{"compound": "La2Ce2H9", "space_group": "I4/mmm", "method": "r2SCAN", "magnetization M [μ_B/atom]": 0.2}
{"compound": "W3O8", "space_group": "Pbam", "method": "r²SCAN+U", "magnetization M [μ_B/atom]": 0.0}
{"compound": "KCaMnBr6", "space_group": "P-31c", "method": "r²SCAN+U+rVV10", "magnetization M [μ_B/atom]": 0.4}
{"compound": "LiPa3U3S8", "space_group": "R-3m", "method": "r2SCAN", "magnetization M [μ_B/atom]": 0.2}
{"compound": "V6CoRh", "space_group": "Pm-3", "method": "r2SCAN", "magnetization M [μ_B/atom]": 0.0}
{"compound": "KSr2UO5", "space_group": "Immm", "method": "r²SCAN+U", "magnetization M [μ_B/atom]": 0.0}
{"compound": "Ti4Mn2Ge5", "space_group": "Ibam", "method": "r2SCAN", "magnetization M [μ_B/atom]": 0.0}
{"compound": "Na3Ce3SnS8", "space_group": "R-3m", "method": "r²SCAN+rVV10", "magnetization M [μ_B/atom]": 0.0}
{"compound": "C15 TiFe2", "method": "r2SCAN", "magnetization M [μ_B/atom]": 1.1}
{"compound": "Rb3AcPu2S6", "space_group": "C2/m", "method": "r²SCAN+rVV10", "magnetization M [μ_B/atom]": 0.8}
{"compound": "CrSbO2F6", "space_group": "P-1", "method": "r²SCAN+U+rVV10", "magnetization M [μ_B/atom]": 0.0}
{"compound": "Y2Ni9Al", "space_group": "Cmmm", "method": "r2SCAN", "magnetization M [μ_B/atom]": 0.1}
{"compound": "MnPt6Zn5", "space_group": "Cmmm", "method": "r2SCAN", "magnetization M [μ_B/atom]": 0.0}
{"compound": "LaMnNi4", "space_group": "P-6m2", "method": "r2SCAN", "magnetization M [μ_B/atom]": 0.8}
{"compound": "LaO(O2)", "space_group": "Cmcm", "method": "r2SCAN", "magnetization M [μ_B/atom]": 0.0}
{"compound": "VCrNi14", "space_group": "P4/mmm", "method": "r2SCAN", "magnetization M [μ_B/atom]": 0.5}